Simulation summary

compound & space group & functional & formation enthalpy [eV atom⁻¹] & expt. \\
\hline
monoclinic K$_{2}$Ca$_{2}$Ir$_{2}$O$_{9}$ & C2 & DFT (r2SCAN) & -1.71 & - \\
Mn3Cu3As2P & P-62m & DFT (r2SCAN) & -0.27 & - \\
CrV3O8 & Cm & r2SCAN+U & -2.39 & - \\
trigonal Mn$_{2}$Ni$_{2}$Sb & P3m1 & DFT (r2SCAN) & -0.24 & - \\
K3BaFeO3 & Cmcm & DFT (r2SCAN) & -1.61 & - \\
tetragonal Ba$_{3}$PbBr$_{8}$ & I4/mmm & DFT (r2SCAN) & -2.16 & - \\
orthorhombic Co$_{5}$O$_{8}$ & Cmc2$_{1}$ & r2SCAN+U & -1.08 & - \\
PdF4 & Cmmm & r2SCAN+rVV10 & -1.29 & - \\
monoclinic KRuF$_{4}$ & P2$_{1}$/c & DFT (r2SCAN) & -2.30 & - \\
Sb & P4132 & DFT-PBE & 0.26 & Sb (amorphous, IV explosive): formation enthalpy = 2.54 kcal/mol (298 K) \\
tetragonal Cr$_{2}$SbO$_{6}$ & P4$_{2}$/mnm & DFT (r2SCAN) & -2.03 & - \\
hexagonal HfNiRhSi & P6$_{3}$mc & DFT-PBE & -0.81 & - \\
cubic SrCuH$_{3}$ & Pm-3m & DFT (r2SCAN) & -0.37 & - \\
orthorhombic Mg$_{3}$SiSe$_{4}$Cl$_{2}$ & Pnma & DFT (r2SCAN) & -1.40 & - \\
monoclinic LiAlVO$_{3}$ & C2/m & DFT (r2SCAN) & -2.68 & - \\
Na3AsS3 & P213 & DFT (r2SCAN) & -1.02 & - \\
Co8Ni3Cu3 & P4/mmm & DFT (r2SCAN) & 0.01 & - \\
monoclinic Ti$_{5}$O$_{7}$ & C2/m & DFT (r2SCAN) & -3.08 & - \\
GdBeGa & P-6m2 & DFT (r2SCAN) & -0.44 & - \\
NaLiSiF6 & F-43m & DFT-PBE & -3.07 & - \\
CsAgAu2S2 & Cmcm & r2SCAN+rVV10 & -0.45 & - \\
rhombohedral LiLaP$_{2}$Se$_{6}$ & R3 & r2SCAN+D4 & -0.89 & - \\
monoclinic Zn$_{2}$GaSi$_{2}$As$_{5}$ & C2 & DFT (r2SCAN) & -0.30 & - \\
tetragonal ThOs$_{2}$Si$_{2}$ & I4/mmm & DFT (r2SCAN) & -0.82 & - \\